DFT-PBEsol gives antipolar orthorhombic (Pbca) ZrO2 with Ce on 12.5% of the cation sites (clamped to the polar phase's (111) plane at +2% biaxial strain, in its own lowest orientation, one quasi-random Zr28Ce4O64 cell) (remark: not checked against measurements) an energy relative to the polar orthorhombic Pca2_1 film of 8.1 meV per formula unit. LC-ωPBE-D3(BJ)/SMD//B3LYP-D4 predicts that the aqueous cleavage of the Ge-O bond of Ge(GeH3)2(OH)-OGeH3 (a cluster model of germanium's native oxide) by H2O2 (keeping its O-O bond) (3 further explicit waters, etchant at 1 mol/L, associative path) (remark: this method missed its lab check; the change with temperature is unreliable) has a log10 of the reaction rate per bond in 1/s from the Eyring equation at 80 °C with 1 M etchant of -2.5. DFT (r2SCAN) gives substitutional S at a Si site of the coincidence interface joining Si-terminated NiSi2(111) to N-terminated TiN(111) (A = 0.88 nm² per solute, coincidence lattice of 7:12 surface meshes, azimuthal rotation 10.9°, TiN strained by -2.8% and -2.8%) (remark: not checked against measurements; an idealized interface, with no sites tried inside the TiN) a segregation energy at the most stable site, relative to a substitutional site in bulk NiSi2 (negative = favorable segregation) of -1.29 eV. r2SCAN on HSE06 geometries gives a hafnium atom occupying a silicon lattice site paired with an oxygen atom occupying a nitrogen lattice site in β-silicon nitride in #176 (charge 0, spin 1/2, on the N site with 3 Si at a mean 1.73 Å, about Cs symmetry, nucleus: Si with 1 O at 1.70 Å and 3 N at 1.70 to 1.71 Å, 3.29 Å from the atom with the most spin) (remark: this charge is never the stable one) a net spin within the atom's Voronoi cell of 0.003 electrons. ωB97M-V/SMD//B3LYP-D4 predicts that the second transition state for Si–Ge bond cleavage in the SiGe cluster model Si(GeH3)2(OH)-GeH3 by HF and H3O⁺ in aqueous solution (3 further explicit waters, etchant at 1 mol/L, its parts already together, associative path; at this point: Si-Ge breaks and H transfer) has a Si-Ge WBO (bond to leaving group) of 0.21, a central Si atomic charge (IAO) of 1.10 e and a leaving Ge atom charge (IAO) of -0.28 e. HSE06 (relaxed in HSE06) gives F on O's site in amorphous In-Ga-Zn oxide (In:Ga:Zn = 2:1:1) (at an O site originally bonded to Zn at 1.97 Å, In at 2.16 Å, In at 2.18 Å, In at 2.26 Å) (remark: a learned potential made the glass; not checked against measurements; one site in one model) a Fermi level, counted upwards from the conduction band minimum, at which the ion takes two electrons and parts into a neutral O vacancy and a distant ion (charge +1) of 0.77 eV. DFT (r2SCAN) predicts that interstitial Cu in Ni2Si in Pnma has a Bader charge on Cu of -0.07 e, a Cu site moment, m(Cu) of 0 μB, a trace of the relaxation volume tensor of 17.8 Å^3, a nearest Cu–Ni separation of 2.14 Å and a nearest Cu–Si separation of 2.33 Å. TASK gives an O vacancy near the interface of HfO2 on In-terminated InP(001) (1.2 Å into the amorphous HfO2 from interface 1, the upper cation-terminated (001) face of InP against HfO2, at a site bonded to 2 Hf + 1 In) (remark: one site in one model; a metastable level in HSE06; a nearby site is lower; a lower state of another sort isn't counted; a lower structure may be missing; the same calculation in HSE06 missed its lab check) a thermodynamic charge-state transition energy (+2/+1) from the valence band top of InP of 0.90 eV. r2SCAN+rVV10 predicts that a single Ag adatom on Ag(111) under 1.5% of biaxial tension (remark: this method missed its lab check on metal adatoms) has an adatom adsorption energy, E_ads = E(slab+atom) − E(slab) − E(atom) of -2.418 eV. r2SCAN+rVV10 gives the etch step (*Si)GeI3 + H2O(g) → *SiH + GeI3(OH)(g) (H2O breaking the last Ge-Si back bond) on hydrogen-terminated silicon (111) with one Si-H bond per top-layer atom (lateral cell size: 1.15 nm²) (remark: a structure isn't fully relaxed; so low a frequency is only rough) a ν_imag(TS) (lower bound) of 153 cm^-1. LDA + Landauer transport predicts that the (22-45) twin boundary in WC-type TaN (remark: the same calculation in r2SCAN missed its lab check on pure metals' clean boundaries; a lower structure may exist; sensitive to the cell, as the crystal has few channels; its magnetic state is unsure) has a resistance-area product of 59.3 fΩ m², a mean probability of electron backscattering at the interface of 69.9 % and a Landauer conductance per unit cross-sectional area of 0.01180 ×10¹⁵ S/m². HSE06 on r2SCAN geometries predicts that an In atom (bonded to 6 O; 3.54 Å from the defect) at interstitial H (charge -1; as a hydroxyl; nearest metals In at 2.6 Å, In at 2.7 Å, In at 2.7 Å, In at 2.9 Å and In at 3.5 Å) in amorphous form of In2O3 (remark: such values missed their lab check, which had only other elements; a learned potential made the glass; it may ionize in a larger cell; metals trap two of the electrons, and in HSE06 such forms are almost never as stable as charge +1; includes a lasting rearrangement of the glass) has a ¹¹⁵In quadrupolar coupling constant C_Q of 102 MHz. r2SCAN with half a core hole gives an O atom (neighbours Zn at 1.97 Å (which has 4 O), Zn at 2.09 Å (5 O), In at 2.10 Å (5 O), In at 2.18 Å (6 O)) in amorphous multicomponent oxide with In, Ga and Zn cations in a mole ratio of 2:1:2 (no defects, quench #7, broadening = 1 eV, energy calibrated to expt. ZnO peak) (remark: such values missed their lab check; a learned potential made the glass) an onset energy of the oxygen K-edge NEXAFS spectrum at the 0.25 Mb level of 531.49 eV, a center of gravity of the O K-edge absorption from 528 to 548 eV of 538.73 eV, an energy of the 1st of 2 peaks in the oxygen K-edge X-ray absorption spectrum of 534.9 eV and an O K-edge NEXAFS peak energy (2nd peak out of 2) of 541.7 eV. r2SCAN+rVV10 predicts that a Si dangling bond back-bonded to three C atoms near the SiO2/4H-SiC(11-20) interface (0.8 Å into the 4H-SiC from interface 2, total charge 0, reaction: Si• + H2 → Si-H + H) (remark: one path at one site in one model; the same calculation in HSE06 missed its lab check) has a reaction energy ΔEr with non-interacting reactants and non-interacting products of 0.94 eV. DFT (r2SCAN) gives interstitial O in amorphous In-Ga-Zn oxide (In:Ga:Zn = 1:2:1) (at a site where it rests at charge 0 as a peroxide ion, with O bonded to Ga at 1.87 Å, Zn at 2.22 Å, and O bonded to Zn at 1.96 Å, In at 2.15 Å) (remark: a learned potential made the glass; not checked against measurements, and a related check on crystals missed; a single hole may be bound too weakly; one site in one model; includes a lasting rearrangement of the glass) an effective electron correlation energy (U) of -0.39 eV. r2SCAN+rVV10 gives h-BN-like ZnO with 33.3% Mn substitution on the cation sublattice, layers constrained to be planar (σ = 0, single SQS configuration, Zn32Mn16O48) an average QTAIM atomic charge of Zn of 1.30 e, an average QTAIM atomic charge of Mn of 1.46 e and an average QTAIM atomic charge of O of -1.35 e. r2SCAN on HSE06 geometries gives a fluorine atom occupying an oxygen lattice site paired with an interstitial hydrogen atom in theta-aluminum oxide (charge +1, spin 1/2, on the O site with 3 Al at a mean 1.83 Å, about C1 symmetry, nucleus: O with 4 Al at 1.82 to 2.02 Å, 2.3 Å from the atom with the most spin) (remark: this charge is never the stable one; in a test radical the isotropic part was over 25% off the all-electron value) a ¹⁷O Fermi contact term of -17.6 MHz and a uniaxial hyperfine constant b of the oxygen-17 nucleus (A∥ = a + 2b) of -4.07 MHz. r2SCAN on PBEsol geometries gives random substitution of aluminum by germanium in copper dialuminide in #140 (6.2 defects per 100 lattice sites, i.e. 9% of the Al sublattice) a Fermi-level DOS per atom of 0.30 states/(eV atom). hybrid DFT (HSE06) gives C on O's site next to interstitial H in HfZrO4 in Pc (on the O site with 2 Hf + 1 Zr neighbours at a mean 2.11 Å, net spin 1 μB at charge +2 and 0 μB at charge +1, in a metastable form at charge +1) (remark: it has rearranged away from the named sites; one charge is never the lowest (negative U)) an offset ΔQ of the potential energy curve minima for charge states +2 and +1 of 2.12 amu^½ Å and a maximum displacement of any atom between the q = +2 and q = +1 geometries of 0.22 Å. r2SCAN with semicore states predicts that an O atom (bonded to 2 Ga and 1 Zn at 1.87 to 2.02 Å) (the higher in coupling of 2 such) in non-crystalline Ga-Zn oxide of metal composition Ga:Zn = 2:1 (undefected host, quenched structure no. 8) (remark: such values missed their lab check; a learned potential made the glass) has an oxygen-17 quadrupolar coupling C_Q of 6.24 MHz. r2SCAN with a full core hole predicts that a random O atom in amorphous multicomponent oxide with In, Ga and Zn cations in a mole ratio of 1:3:2 (pristine) (remark: such values missed their lab check; a learned potential made the glass) has an O K-edge absorption onset averaged over the 4 sites bonded to 1 Ga and 2 Zn (0.25 Mb threshold, 1 eV broadening, calibrated to the measured ZnO peak) of 532.18 eV, an O K-edge absorption onset averaged over the 3 sites bonded to 1 Ga and 3 Zn (0.25 Mb threshold, 1 eV broadening, calibrated to the measured ZnO peak) of 532.50 eV, an O K-edge absorption onset averaged over the 4 sites bonded to 2 In and 1 Ga (0.25 Mb threshold, 1 eV broadening, calibrated to the measured ZnO peak) of 531.58 eV, an O K-edge absorption onset averaged over the 7 sites bonded to 1 In and 2 Ga (0.25 Mb threshold, 1 eV broadening, calibrated to the measured ZnO peak) of 532.37 eV, a mean O K-edge NEXAFS onset of the 5 sites having 1 In, 1 Ga and 1 Zn as bonded neighbours (threshold of 0.25 Mb, spectra broadened by 1 eV and calibrated to the experimental peak of ZnO) of 531.95 eV and an O K-edge absorption onset averaged over the 3 sites bonded to 1 In and 3 Zn (0.25 Mb threshold, 1 eV broadening, calibrated to the measured ZnO peak) of 531.93 eV. DFT (r2SCAN) predicts that a free-standing 1.52 nm diameter [111] nanowire of Ir in Fm-3m (85 atoms per repeat) (remark: not checked against measurements) has an energy per atom relative to the bulk crystal at 0 K of 0.751 eV per atom and an effective surface energy γ_eff at 0 K (excess energy per nominal area) of 3.20 J/m². DFT (r2SCAN) gives the H-decorated V_O near the interface of SiO2 on Si0.5Ge0.5(001) strained to match Si (located in Si0.5Ge0.5, interface 1 at a distance of 0.3 Å) (remark: one site in one model; the same calculation in HSE06 missed its lab check) a thermodynamic charge-state transition energy (+1/0) from the valence band top of Si0.5Ge0.5 of 0.12 eV and a thermodynamic charge-state transition energy (0/-1) from the valence band top of Si0.5Ge0.5 of 0.18 eV. HSE06 on r2SCAN geometries gives an O atom (bonded to 1 Ga and 3 Zn; 3.75 Å from the defect) at an O vacancy holding one H (charge -1; as H on metal; the missing O was bonded to 1 Ga and 3 Zn; nearest metals Ga at 1.7 Å, Zn at 1.9 Å, Zn at 2.1 Å, Zn at 2.3 Å and Ga at 3.5 Å) in non-crystalline Ga-Zn oxide of metal composition Ga:Zn = 1:2 (remark: such values missed their lab check; a learned potential made the glass; metals trap two of the electrons, and in HSE06 such forms are almost never as stable as charge +1) an oxygen-17 quadrupolar coupling C_Q of -2.06 MHz.